Simulation summary

With transition-state theory on HSE06-D3(BJ)//r2SCAN+rVV10 with a ωB97M-V cluster correction, we obtain for the reaction Si-H* + BCl3 → Si-BCl2* + HCl (ligand exchange on a hydrogen-ended surface) on Si(111) with a monolayer of hydrogen (one H bound to each top Si) (1.15 nm² cell) (remark: not checked against measurements) a log10 of the rate of crossing the barrier in s⁻¹ (from the gas at 1 Torr, per free site, 100 °C) of -19.3, a log10 of the rate of crossing the barrier in s⁻¹ (from the gas at 1 Torr, per free site, 200 °C) of -14.8, a log10 of the rate of crossing the barrier in s⁻¹ (from the gas at 1 Torr, per free site, 300 °C) of -11.8, a log10 of the rate of crossing the barrier in s⁻¹ (from the gas at 1 Torr, per free site, 400 °C) of -9.7, a log10 of the rate constant of crossing the barrier in s⁻¹ (from the adsorbed state, 100 °C) of -12.3 and a log10 of the rate constant of crossing the barrier in s⁻¹ (from the adsorbed state, 200 °C) of -7.1.